According to ωB97M-V/C-PCM//B3LYP-D4, Si–N bond cleavage by F⁻ in the silicon nitride cluster model Si(NHSiH3)2(NH2)-NHSiH3 in aqueous solution (extra explicit waters: 3, etchant: 1 M, mechanism: associative) (remark: this method missed its lab check; ωB97M-V's Si-N barriers are far below those from measured etch rates) has a Δ‡G at 25 °C (greatest increase from the reactants or any preceding local minimum) of 80.3 kJ/mol and a log10 of the per-bond transition state theory rate in s⁻¹ at 25 °C in 1 M etchant of -1.3.
At the PBE0-D3(BJ)/SMD//B3LYP-D4 level, Si–Si hydrolysis of SiH2(SiH3)-SiH3 (silicon cluster model, aqueous, H3PO4-assisted) (3 additional explicit water molecules, 1 M etchant, direct pathway without an adduct, not the lowest path found) (remark: this method missed its lab check) shows a Δ‡G at 25 °C (greatest increase from the reactants or any preceding local minimum) of 153.6 kJ/mol.
At the r2SCAN-D4/SMD//B3LYP-D4 level, HF-mediated Si–Ge bond scission in the SiGe model cluster SiH2(OH)-GeH3 in water (extra explicit waters: 3, etchant: 1 M, mechanism: associative) (remark: this method missed its lab check; ωB97M-V's barriers for Ge and SiGe are far above those from measured etch rates) shows a Δ‡G at 25 °C (greatest increase from the reactants or any preceding local minimum) of 59.7 kJ/mol and a log10 of the per-bond transition state theory rate in s⁻¹ at 25 °C in 1 M etchant of 2.3.
At the ωB97M-V/SMD//B3LYP-D4 level, hydrolytic cleavage of the gallium–phosphorus bond of the GaP model compound Ga(OH)2(H2O)-PH2 by H3O⁺ in aqueous acid (4 additional explicit water molecules, 1 M etchant, hydrolysis) (remark: this method missed its lab check; the metal has fewer neighbors than in many solids, so may react far more easily than its film; the metal may hold too few waters; ωB97M-V's barriers on metals are below measured ones) shows a Δ‡G at 25 °C (greatest increase from the reactants or any preceding local minimum) of 70.5 kJ/mol and a log10 of the per-bond transition state theory rate in s⁻¹ at 25 °C in 1 M etchant of 0.4.
At the LC-ωPBE-D3(BJ)/SMD//B3LYP-D4 level, the aqueous cleavage of the Si-H bond of Si-H at a corner of a ten-atom cage cut from silicon and capped with H, as on a (111) face (a cluster model of silicon) by HF2⁻ (extra explicit waters: 3, etchant: 1 M, mechanism: associative) (remark: this method missed its lab check) shows a Δ‡G at 25 °C (greatest increase from the reactants or any preceding local minimum) of 135.5 kJ/mol and a log10 of the per-bond transition state theory rate in s⁻¹ at 25 °C in 1 M etchant of -10.9.
According to ωB97M-V/SMD//B3LYP-D4, the breaking of the Si–F bond in SiH3-F by aqueous OH⁻ (extra explicit waters: 3, etchant: 1 M, mechanism: associative) (remark: this method missed its lab check; rough, as its top isn't a saddle) has a Δ‡G at 25 °C (greatest increase from the reactants or any preceding local minimum) of 30.9 kJ/mol and a log10 of the per-bond transition state theory rate in s⁻¹ at 25 °C in 1 M etchant of 7.4.
According to r2SCAN-D4/SMD//B3LYP-D4, the aqueous cleavage of the Ge-Si bond of Ge(OSiH3)2(SiH3)-SiH3 (a cluster model of SiGe under its native oxide) by F⁻ (extra explicit waters: 3, etchant: 1 M, mechanism: associative, path: alternative to the lowest found) (remark: this method missed its lab check; rough, as a constrained structure stands in for a saddle; ωB97M-V's barriers for Ge and SiGe are far above those from measured etch rates) has a Δ‡G at 25 °C (greatest increase from the reactants or any preceding local minimum) of 135.6 kJ/mol.
According to PBE0-D3(BJ)/SMD//B3LYP-D4, the aqueous oxidation of the Si-H bond of Si(SiH3)3-H (a cluster model of silicon) by ClO⁻ (3 further explicit waters, etchant at 1 mol/L, an alternative to the lowest path found, one-step oxidation) (remark: this method missed its lab check) has a Δ‡G at 25 °C (greatest increase from the reactants or any preceding local minimum) of 82.8 kJ/mol.